r2SCAN+rVV10 predicts that ordered Zr$_{0.5}$Ti$_{1.5}$Ni$_{2}$InSb (C2) has a hole mass (harmonic mean over directions) of 0.849 m_e.

LDA gives a (100) slab of ordered In$_{0.4}$Ga$_{0.4}$Al$_{0.2}$As (I-4m2) (6.2 Å thick) an ionization potential of 5.10 eV.

HSEsol predicts that a (10-10) slab of IrRu$_{2}$Sc$_{3}$ (P-3m1) (3.9 Å thick) (remark: doubtful: it includes the strain energy of another functional's geometry) has a surface energy of 2.26 J/m².

r2SCAN predicts that O substituting for N (next to 4 Cr, 1 Mo and 1 Ta) in TaMo2CrN2 (P4mm) (1 in 8) has a lattice constant a of 3.059 Å, a lattice constant c of 7.642 Å, a mean distance from the doped site to its 6 nearest neighbours of 2.203 Å and a change in volume per atom of 0.344 %.

r2SCAN+D3(BJ)-ATM predicts that the Al$_{As}^{×}$ defect (next to 2 Al and 2 Ga) in ordered Ga$_{0.8}$Al$_{0.2}$P$_{0.6}$As$_{0.4}$ (Cm) (periodic cell with 30 atoms) (remark: doubtful: the moment doesn't fit the electron count, so bands are partly filled on this k-mesh) has a net spin moment of the cell of 0.593 μB and a largest spin moment on one atom of 0.089 μB.

MACE-MPA-0 (machine-learned potential) gives a neutral Al-on-Hf antisite in HfNi4Al3 (P4/mmm) (32-atom cell, from the pure elements) a formation energy of 0.05 eV.

PBEsol predicts that a (100) slab of AuBi$_{2}$Sn (Pmmn) (3.9 Å thick) (remark: doubtful) has a density of states within about 0.2 eV of the Fermi level of 0.469 states/eV per atom.

optPBE-vdW predicts that the Nb$_{Zr}$ defect (11-fold site) in Hf$_{2}$Zr$_{7}$ (P-62m) (substitution level 1/21) has a density of states within about 0.4 eV of the Fermi level of 1.218 states/eV per atom.

sX-LDA gives the Cs$_{K}$ defect in Cl$_{6}$FeK$_{3}$Na (R-3c) (substitution level 1/12) a net spin moment of the cell of 16 μB and a largest spin moment on one atom of 3.809 μB.

PBEsol predicts that IK$_{2}$O$_{6}$Y (Fm-3m) has a shear modulus (Hill average) of 77.74 GPa, a Young's modulus (Hill average) of 193.0 GPa, an elastic constant C11 of 272.7 GPa, an elastic constant C12 of 50.23 GPa and an elastic constant C44 of 60.96 GPa.

revTPSS predicts that the S$_{Pt}^{×}$ defect (site 2 of 2) in Pt$_{2}$S$_{8}$SnTi (P2/m) (pure-element reservoirs, 24-atom supercell) (remark: doubtful: it includes the strain energy of another functional's geometry) has a formation energy of 2.53 eV.

LDA predicts that Pd substituting for Ni in Sc5Ni2Sn (Fmmm) (1 in 8) has a density of states within about 0.4 eV of the Fermi level of 1.196 states/eV per atom.